DFT results

cubic CsPo2O6 in Fd-3m, No. 227 by r2SCAN -> enthalpy of formation -1.01 eV per atom
orthorhombic Ta4RhC2 in Cmcm, No. 63 by r2SCAN -> Ta-5d N(EF) per eV per Ta atom 0.51, Rh-4d N(EF) per eV per Rh atom 0.68, C-2p N(EF) per eV per C atom 0.10
AuIn2Te4 in P3m1 by r2SCAN+rVV10 -> free-carrier plasma frequency 1.82 eV, root-mean-square Fermi velocity 3.91 ×10⁵ m/s, product of electrical resistivity ρ and carrier mean free path λ 58.8 ×10⁻¹⁶ Ω m², lowest Drude plasma frequency 0.61 eV, largest principal plasma frequency 2.19 eV, ρ × λ (best axis) 40.9 ×10⁻¹⁶ Ω m²
monoclinic ThRuGa2 in P2_1/m, No. 11 by r2SCAN -> avg. Im ε_inter for λ from 800 to 2500 nm 29
cubic Ti3CuAl2C in Fd-3m, No. 227 by r2SCAN -> unsigned quadrupole coupling constant (QCC) of Cu 0.872 MHz, highest-frequency Cu NQR line 0.436 MHz, electric field gradient (EFG) Vzz at aluminum nuclei -0.47 ×10²¹ V/m², Al-site field-gradient asymmetry parameter 0.00, unsigned quadrupole coupling constant (QCC) of Al 1.65 MHz, highest-frequency Al NQR line 0.495 MHz
trigonal SrPtWO6 in P312, No. 149 by r2SCAN -> average QTAIM atomic volume of Sr 17.7 Å³, average QTAIM atomic volume of Pt 12.9 Å³, average QTAIM atomic volume of W 8.8 Å³, average QTAIM atomic volume of O 14.6 Å³
trigonal Ag2ZrF8 in P-3m1, No. 164 by r2SCAN -> dE_g/dP -0.1 meV/GPa, theoretical dE_g/d ln V 0.01 eV, theoretical derivative of the smallest direct gap with respect to ln V 0.01 eV, d ln M/d ln V 0.35, bulk modulus B 76.7 GPa
orthorhombic Sm2ZrS5 in Pnma, No. 62 by r2SCAN -> elastic tensor component C11 122 GPa, elastic tensor component C12 70.1 GPa, elastic tensor component C13 48.8 GPa, elastic tensor component C22 171 GPa, elastic tensor component C23 63.3 GPa, elastic tensor component C33 147 GPa